PBEsol run on VHfSi2 [R-3m] finished: formation energy from the elements = -0.4 eV per atom
r2SCAN run on ordered InTe0.5S0.5 [Ima2] finished: volume = 30 A^3/atom
PBE run on ordered CoGe0.25Si0.75 [R3], under biaxial strain of +1.5% in the (0001) plane finished: volume = 12 A^3/atom
PBE+D3(BJ) run on ZrWTe4 [P2_1/m], keeping the WMoTe4 lattice finished: nearest-neighbor distance averaged over all atoms = 2.774 angstrom, average Zr-site bond length (8 nearest neighbors) = 3.002 angstrom
WC run on Fe3Zn [Pm-3m], on the lattice of Fe3Ag (remark: doubtful) finished: net magnetization = 1.9 Bohr magnetons per atom
PBE run on IrPt2NiSi4 [Pm] (remark: doubtful: it includes the strain energy of another functional's geometry) finished: formation energy from the elements = -0.6 eV per atom
PBE run on NiPdPtCo [Cmmm], +1.5% [001] uniaxial strain finished: volume = 14 A^3/atom
LDA run on AlSc2P3 [P-6m2], at 5 GPa finished: density of states within about 0.2 eV of the Fermi energy = 0.194 states/eV per atom